Computed values

Calculations on Cs4Li3TaAs4 [#121] with optB86b-vdW yield a ρ of 4.93 g cm⁻³ and a decomposition energy (negative if stable) of -68 meV per atom.
With r²SCAN+rVV10, we obtain for TiWN4H2 [#6] a ρ of 6.06 g cm⁻³, a decomposition energy (negative if stable) of 203 meV per atom and a cohesive energy of 5.33 eV/atom.
With r²SCAN+rVV10, we obtain for PbLu2S4 [#227] a ρ of 6.11 g cm⁻³, a decomposition energy (negative if stable) of 73 meV per atom and a cohesive energy of 5.30 eV/atom. When PbLu2S4 (phase not stated) is measured, the density is 6.964 g/cm³ (orthorhombic, X-ray density).
Calculations on HfTlB [#166] with r²SCAN yield a ρ of 13.13 g cm⁻³, a cohesive energy of 5.34 eV/atom and an electronic density of states at the Fermi level N(E_F) of 0.389 per eV per atom.
Calculations on Ni2Pt7 [#162] with r²SCAN yield a ρ of 18.79 g cm⁻³, a decomposition energy (negative if stable) of -4 meV per atom, a cohesive energy of 5.55 eV/atom and an electronic density of states at the Fermi level N(E_F) of 0.65 per eV per atom.
With r²SCAN, we obtain for BaMgSi4O10 [#130] a ρ of 3.15 g cm⁻³, a decomposition energy (negative if stable) of 35 meV per atom and a cohesive energy of 6.25 eV/atom.
With r²SCAN, we obtain for NaSr2Y3Ag3Te9 [Pnma] a ρ of 5.76 g cm⁻³, a decomposition energy (negative if stable) of 35 meV per atom, a cohesive energy of 3.84 eV/atom and an electronic density of states at the Fermi level N(E_F) of 0.25 per eV per atom.
Calculations on Zr15Ni16Sn14Sb2 [I-42m] with r²SCAN yield a ρ of 7.68 g cm⁻³, a decomposition energy (negative if stable) of 49 meV per atom, a cohesive energy of 5.17 eV/atom and an electronic density of states at the Fermi level N(E_F) of 0.41 per eV per atom.
Calculations on Ca4HfP2Se3 [R-3m] with r²SCAN+rVV10 yield a ρ of 4.50 g cm⁻³, a decomposition energy (negative if stable) of 41 meV per atom and a cohesive energy of 5.02 eV/atom.
With GGA-PBEsol, we obtain for UHf3C4 [#221] a ρ of 13.21 g cm⁻³, a decomposition energy (negative if stable) of 63 meV per atom and an electronic density of states at the Fermi level N(E_F) of 0.78 per eV per atom.
With r²SCAN+rVV10, we obtain for K4MgO3 [#4] a ρ of 2.75 g cm⁻³ and a cohesive energy of 3.39 eV/atom.
With r²SCAN+rVV10, we obtain for Sc3ZrN4 [Cmmm] a ρ of 5.11 g cm⁻³, a decomposition energy (negative if stable) of -1 meV per atom, a cohesive energy of 6.97 eV/atom and an electronic density of states at the Fermi level N(E_F) of 0.15 per eV per atom.
With r²SCAN+rVV10, we obtain for CsPd5SnTe2 [P4/mmm] a ρ of 8.36 g cm⁻³, a decomposition energy (negative if stable) of -9 meV per atom, a cohesive energy of 4.12 eV/atom and an electronic density of states at the Fermi level N(E_F) of 0.36 per eV per atom.
With r²SCAN+rVV10, we obtain for Y4Bi3S [R-3m] a ρ of 7.42 g cm⁻³, a decomposition energy (negative if stable) of 58 meV per atom, a cohesive energy of 4.89 eV/atom and an electronic density of states at the Fermi level N(E_F) of 0.24 per eV per atom.
With r²SCAN, we obtain for Mg3NiNb2O9 [#150] a ρ of 4.79 g cm⁻³, a decomposition energy (negative if stable) of 12 meV per atom and a cohesive energy of 5.96 eV/atom.
Calculations on Pb2HfO6 [#136] with r²SCAN yield a ρ of 9.37 g cm⁻³, a decomposition energy (negative if stable) of 38 meV per atom and a cohesive energy of 5.10 eV/atom.
Calculations on Ba3Ca2Bi3 [#193] with r²SCAN+rVV10 yield a ρ of 5.97 g cm⁻³, a decomposition energy (negative if stable) of 56 meV per atom, a cohesive energy of 3.41 eV/atom and an electronic density of states at the Fermi level N(E_F) of 0.01 per eV per atom.
Calculations on Er4Co2NiSi3I [P-6m2] with r²SCAN yield a ρ of 8.02 g cm⁻³, a decomposition energy (negative if stable) of 43 meV per atom and an electronic density of states at the Fermi level N(E_F) of 0.41 per eV per atom.
With r²SCAN, we obtain for W3Al [#225] a ρ of 15.46 g cm⁻³, a cohesive energy of 6.73 eV/atom and an electronic density of states at the Fermi level N(E_F) of 0.793 per eV per atom.
Calculations on Zn2GaTaN4 [#31] with r²SCAN yield a ρ of 7.43 g cm⁻³ and a cohesive energy of 4.79 eV/atom.
Calculations on Th2Ge2AsTe [P4/nmm] with r²SCAN yield a ρ of 8.72 g cm⁻³, a decomposition energy (negative if stable) of 85 meV per atom, a cohesive energy of 5.15 eV/atom and an electronic density of states at the Fermi level N(E_F) of 0.32 per eV per atom.
Calculations on Zr2Si2SbTe [#11] with r²SCAN yield a ρ of 6.49 g cm⁻³, a decomposition energy (negative if stable) of 74 meV per atom, a cohesive energy of 4.96 eV/atom and an electronic density of states at the Fermi level N(E_F) of 0.22 per eV per atom.
Calculations on Mo12C [#129] with r²SCAN yield a ρ of 10.01 g cm⁻³, a decomposition energy (negative if stable) of 35 meV per atom, a cohesive energy of 5.76 eV/atom and an electronic density of states at the Fermi level N(E_F) of 0.50 per eV per atom.
With r²SCAN, we obtain for Li3VS4 [#121] a ρ of 2.02 g cm⁻³, a decomposition energy (negative if stable) of 17 meV per atom and a cohesive energy of 3.90 eV/atom.
Calculations on LaAgBi10Ta4O28 [#1] with r²SCAN yield a ρ of 8.99 g cm⁻³, a decomposition energy (negative if stable) of 29 meV per atom and a cohesive energy of 5.18 eV/atom.
With r²SCAN, we obtain for Pt4Ga3Ge5 [#215] a ρ of 10.53 g cm⁻³, a decomposition energy (negative if stable) of 5 meV per atom, a cohesive energy of 4.66 eV/atom and an electronic density of states at the Fermi level N(E_F) of 0.27 per eV per atom.
Calculations on Ti8B4C5 [#47] (spin polarisation off) with r²SCAN yield a ρ of 4.72 g cm⁻³, a cohesive energy of 6.87 eV/atom and an electronic density of states at the Fermi level N(E_F) of 0.179 per eV per atom.
Calculations on K5Au3Hf4O12 [#189] with r²SCAN yield a ρ of 7.60 g cm⁻³, a decomposition energy (negative if stable) of 47 meV per atom and a cohesive energy of 5.54 eV/atom.
Calculations on K8Zn4Ge4O15(O2) [P21] with r²SCAN yield a ρ of 3.77 g cm⁻³, a decomposition energy (negative if stable) of 28 meV per atom and a cohesive energy of 4.12 eV/atom.
Calculations on Ir3Si4 [#62] with r²SCAN yield a ρ of 11.27 g cm⁻³, a decomposition energy (negative if stable) of -2 meV per atom, a cohesive energy of 6.43 eV/atom and an electronic density of states at the Fermi level N(E_F) of 0.11 per eV per atom. In experiments on Ir3Si4 (Pnma), the density is 11.36 g/cm³ (Rh3Si4 type, powder, X-ray density).
With r²SCAN+rVV10, we obtain for GaThN [#63] a ρ of 8.50 g cm⁻³, a cohesive energy of 6.03 eV/atom and an electronic density of states at the Fermi level N(E_F) of 0.243 per eV per atom.
Calculations on Ni3AsTe2 [P63/mmc] with r²SCAN yield a ρ of 7.48 g cm⁻³, a decomposition energy (negative if stable) of 69 meV per atom, a cohesive energy of 3.74 eV/atom and an electronic density of states at the Fermi level N(E_F) of 0.62 per eV per atom.